Computed values

- ZrGeO4 (I-4m2, No. 119), biaxial ε∥ = -1.5%, (110) plane: DFT-PBEsol elastic strain energy 4.079 meV/atom, mean in-plane stress (negative in compression) -3.400 GPa
- Al4PN3 (P-43m, No. 215): DFT (LDA) modulus of rigidity (Hill average) 85.88 GPa, isotropic Young's modulus in the Voigt–Reuss–Hill (VRH) scheme 219.1 GPa, single-crystal elastic constant C11 234.2 GPa, single-crystal elastic constant C12 126.9 GPa, single-crystal elastic constant C44 117.8 GPa, ν (Hill average) 0.276
- PdZrGe2 (Pmc21, No. 26): DFT-PBEsol atomic volume 17.3 Å^3/atom
- beta-NiZn (Pm-3m): optB86b-vdW (remark: without LO-TO splitting) highest-frequency Γ mode without LO–TO splitting 241 cm^-1
- InCdGaO4 (R3m, No. 160), under 7.5 GPa pressure: DFT-r2SCAN lattice parameter along the a axis 3.321 Å, lattice parameter c 26.83 Å, D_calc 7.016 g/cm3, mean nearest-neighbor separation 2.008 Å, Ga-site bond length averaged over the 5 nearest neighbours 1.919 Å
- TiZrSn2O6 (P4/mmm, No. 123): DFT-r2SCAN (remark: doubtful: it includes the strain energy of another functional's geometry) formation enthalpy -2.44 eV per atom
- SnAgCo2 (Fm-3m, No. 225): DFT-PBE (remark: not the ground state) atomic volume 14.7 Å^3/atom
- Al2AsSb (P-4m2, No. 115): PET-MAD-S 1.6+D3(BJ) (machine-learned potential) modulus of rigidity (Hill average) 33.44 GPa, isotropic Young's modulus in the Voigt–Reuss–Hill (VRH) scheme 84.55 GPa, single-crystal elastic constant C11 110.0 GPa, single-crystal elastic constant C12 23.94 GPa, single-crystal elastic constant C13 44.84 GPa, single-crystal elastic constant C33 90.61 GPa